{"compound": "Ni2TiO4", "space_group": "Fd-3m", "method": "r2SCAN+U", "E_f [eV/atom]": -2.12}
{"compound": "Fe₂VAl", "space_group": "I4/mmm, No. 139", "method": "r²SCAN", "E_f [eV/atom]": -0.24}
{"compound": "Ca₂Zr₅O₁₂", "space_group": "P1, No. 1", "method": "GGA-PBE", "E_f [eV/atom]": -3.35}
{"compound": "Hf3B4As", "space_group": "P-6m2", "method": "r²SCAN", "E_f [eV/atom]": -0.97}
{"compound": "Mn2Ni2SnAs", "space_group": "I-42d", "method": "r²SCAN", "E_f [eV/atom]": -0.30}
{"compound": "antiperovskite Co₃CuN", "method": "r²SCAN", "E_f [eV/atom]": 0.05}
{"compound": "RuOCl2", "space_group": "Cmmm", "method": "GGA-PBE", "E_f [eV/atom]": -0.79}
{"compound": "TiMoC₂", "space_group": "R3̄m, No. 166", "method": "r²SCAN", "E_f [eV/atom]": -0.52}
{"compound": "RbTl₃S₄", "space_group": "P4/mcc, No. 124", "method": "r2SCAN+rVV10", "E_f [eV/atom]": -0.56}
{"compound": "CoF3", "space_group": "I4/mcm", "method": "HSE", "E_f [eV/atom]": -2.25, "experiment": "CoF3 (R-3c): formation enthalpy -790 kJ/mol (298 K)"}
{"compound": "Ca₄PtAu₂Pb", "space_group": "P4/mmm, No. 123", "method": "r²SCAN", "E_f [eV/atom]": -0.79}
{"compound": "Y2GeI2", "space_group": "P-3m1", "method": "r2SCAN+rVV10", "E_f [eV/atom]": -1.45}
{"compound": "C₃N₂S₆", "space_group": "P1, No. 1", "method": "r2SCAN+D4", "E_f [eV/atom]": 0.37}
{"compound": "Heusler Rh₂ZrSn", "space_group": "Fm3̄m, No. 225", "method": "r²SCAN", "E_f [eV/atom]": -0.80}
{"compound": "Ni4FeO5", "space_group": "I4/m", "method": "r2SCAN+U", "E_f [eV/atom]": -1.27}
{"compound": "NiFe₂F₆", "space_group": "P4₂/mnm, No. 136", "method": "r2SCAN+U", "E_f [eV/atom]": -2.46}
{"compound": "CuNi₂O₃", "space_group": "Immm, No. 71", "method": "r2SCAN+U", "E_f [eV/atom]": -1.00}
{"compound": "K₂TcI₆", "space_group": "Fm3̄m, No. 225", "method": "r2SCAN+rVV10", "E_f [eV/atom]": -0.88}
{"compound": "MoO₂F₂", "space_group": "Fmm2, No. 42", "method": "r2SCAN+rVV10", "E_f [eV/atom]": -2.45, "experiment": "MoO2F2 (phase not stated): formation enthalpy -1200 kJ/mol, or -2.487 eV/atom (298 K)"}
{"compound": "Ag₂TeSe₂S", "space_group": "Cc, No. 9", "method": "HSEsol", "E_f [eV/atom]": -0.09}
{"compound": "Fe₂Ni₂Pt", "space_group": "P4/m, No. 83", "method": "GGA-PBE", "E_f [eV/atom]": -0.14}
{"compound": "P2H3Br3", "space_group": "P-1", "method": "r2SCAN+D4", "E_f [eV/atom]": -0.23}
{"compound": "Zr2NiZnB2", "space_group": "Amm2", "method": "r²SCAN", "E_f [eV/atom]": -0.65}
{"compound": "Sr2CoTeO6", "space_group": "P21/c", "method": "r2SCAN+rVV10", "E_f [eV/atom]": -2.21}